r2SCAN ΔSCF on r2SCAN+rVV10 geometries gives a C atom (bonded to N and 3 C; one of 2 alike) of intact adsorbed SiH2(NHtBu)2 on bare monoclinic HfO2(-111) (coverage 0.76 per nm²) (remark: its lab check passed, but had no case like this; at best metastable, as a reacted form is lower) a C 1s core-level binding energy (CLBE, from the surface's pre-adsorption vacuum level, aligned to one measured peak) of 291.20 eV. PBEsol ΔSCF on r2SCAN+rVV10 geometries predicts that a C atom (in C4H13N2O3Si; bonded to 2 H, N and O) of the adsorbed product of the step O-SiH(NMe2)2* + O3 → O-SiH(NMe2)(NMeCH2-OOOH)* (earlier: SiH(NMe2)3 binds at O-H and loses NMe2 as HNMe2) on silanol-terminated SiO2 (α-cristobalite, (101) face) with 4.9 single ≡Si–OH sites per nm² (adsorbed at an areal density of 0.61/nm²) (remark: its lab check passed, but had no case like this; the product may have lower forms) has a C 1s core-level binding energy (CLBE, from the surface's pre-adsorption vacuum level, aligned to one measured peak) of 292.85 eV. r2SCAN ΔSCF on r2SCAN+rVV10 geometries predicts that a C atom (in a molecule with no bond to the surface; bonded to 3 H and C) of intact adsorbed EtCOOH on hydroxylated alpha-phase Al2O3 (0001) with 15.3 × 10¹⁴ bridging OH groups per cm² (adsorbed at an areal density of 0.73/nm²) has a C 1s core-level binding energy (CLBE, from the surface's pre-adsorption vacuum level, aligned to one measured peak) of 290.08 eV. r2SCAN ΔSCF on r2SCAN+rVV10 geometries gives a C atom (in C8H25N4Zr; bonded to 3 H and N; one of 8 alike) of reacted Zr(NMe2)4 (turned into C8H25N4Zr (with H from the slab, on O)) on β-Si3N4(0001) with 6.0 OH and 6.0 NH per nm² (coverage 0.67 per nm²) (remark: its lab check passed, but had no case like this; the surface is metastable, as it has a lower form; other products may be lower) a C 1s core-level binding energy (CLBE, from the surface's pre-adsorption vacuum level, aligned to one measured peak) of 291.03 eV.